## Hf2ScN3 [P-3m1]
DFT-r2SCAN results
total magnetic moment per atom: 0.00 μ_B/atom

## ZnLi2GeO4 [Pc]
r2SCANh results
electronic part of the relative permittivity (ε_el): 2.99
minimum optical phonon frequency at q = 0: 119 cm-1
highest Γ-point phonon frequency including LO–TO splitting: 831 cm-1

## Au3Ag2Ba [Cmcm]
DFT-r2SCAN results
total magnetic moment per atom: 0.00 μ_B/atom

## SrAu3Ga4 [P4/mmm], (112) surface
DFT-r2SCAN results
surface energy per unit area: 0.80 J/m²

## LaNa3O3 [Pm-3m]
DFT-r2SCAN results
calculated density: 3.70 g/cm3
ΔE vs. competing phases: 28 meV/atom
cohesive energy: 4.45 eV per atom

## (100) CdAg2GeTe2Se2 surface [C2]
r2SCAN+rVV10 results
VBM depth below vacuum: 5.10 eV

## RbNa2VO4 [P21/m]
r2SCAN+U results
calculated density: 3.23 g/cm3

## Ti3GeO8 [P2/m]
Meep, on r2SCAN with the gap of HSE06 results
wire-grid polarizer extinction ratio at 193 nm: 24.8 dB
transmission of the wire grid at 193 nm: 29 %

## Pt2AgSe2S2 [P2/m]
r2SCAN+rVV10 results
bulk modulus: 92 GPa

## SnGaAgSe4 [I-4]
AMSET without the carriers' screening of phonons (r2SCAN's bands fitted to HSE06's, with spin-orbit coupling) results
AMSET electron drift mobility at T = 900 K: 67 cm2/V·s
peak n-type thermoelectric power factor S²σ at 900 K from AMSET: 5.4 μW/(cm K²)
n-type Seebeck coefficient S (10¹⁹ cm⁻³, 900 K, AMSET): -232 μV K⁻¹
maximum figure of merit zT under electron doping at 900 K using an assumed lattice thermal conductivity: 0.39
AMSET electron mobility along the second-best axis at 900 K: 76 cm2/V·s
electron POP scattering rate at 900 K (undoped crystal): 109.2 per ps

## NbFeB [P-62m]
DFT-r2SCAN results
total magnetic moment per atom: 0.12 μ_B/atom

## (21-30) Al3RuSc2 surface [P6_3/mmc]
DFT-r2SCAN results
work function Φ: 3.79 eV

## Ir7Fe5 [Cmmm]
DFT-r2SCAN results
shear modulus: 135 GPa
elastic modulus: 345 GPa

## (111) NiSeO4 surface [Cmcm]
r2SCAN+U results
surface energy per unit area: 0.67 J/m²

## ZnLi3 [Fm-3m]
r2SCAN+rVV10 results
average volume per atom: 16.2 Å^3/atom

## DyK2Cl5 [Pnma]
r2SCAN+rVV10 results
remark: 4f moments left out
total magnetic moment per atom: 0.00 μ_B/atom

## PdIr2Sc4 [R-3m]
fully quasi-harmonic phonons in HSE06 (with r2SCAN's k-mesh correction) results
mean linear thermal expansivity at T = 300 K from fully quasi-harmonic HSE06 phonons: 10.0 10⁻⁶/K

## CrB-type HfAl [Cmcm]
the Boltzmann equation for a metal (on r2SCAN's electron-phonon coupling, with PBEsol's spin-orbit correction) results
electronic mean free path ℓ at T = 300 K from r²SCAN, with any spin–orbit coupling correction included: 5.6 nm
resistivity due to phonon scattering at 300 K, calculated with the r2SCAN functional and any correction for spin-orbit interaction: 25.26 μΩ·cm
ρ(300 K) for 8 nm × 8 nm wire (r2SCAN, SOC-corrected where applicable): 19.6 μΩ·cm
Drude relaxation time at 300 K (r2SCAN, with any spin-orbit correction): 8.6 fs
ρ_max/ρ_min over directions (r2SCAN, SOC-corrected where applicable): 2.85
ρ_ph(300 K) along the best-conducting direction (r2SCAN, SOC-corrected where applicable): 14.78 μΩ·cm

## cryolite-type CuNa3F6 [P2_1/c]
r2SCAN+U results
remark: the magnetic order is undecided
maximum local magnetic moment: 1.23 μ_B
J_s: 0.20 T
energy of the lowest non-ferromagnetic order relative to the ferromagnetic state: 0.0 meV per magnetic atom

## (111) beta-TaON surface
r2SCAN+rVV10 results
surface energy per unit area: 1.84 J/m²

## Sn2Hf5 [Ibam]
r2SCAN+rVV10 results
calculated density: 12.27 g/cm3
ΔE vs. competing phases: 87 meV/atom
cohesive energy: 6.04 eV per atom
density of states at the Fermi energy: 0.76 per eV per atom

## SnPtDy [P-62m]
DFT-r2SCAN results
formation energy: -1.20 eV per atom

## NiSi3P4 [I-42m]
DFT-r2SCAN results
calculated density: 3.20 g/cm3
ΔE vs. competing phases: -14 meV/atom
cohesive energy: 4.32 eV per atom

## Cu3PtLa2 [Imm2]
DFT-PBEsol results
shear modulus: 17 GPa
elastic modulus: 48 GPa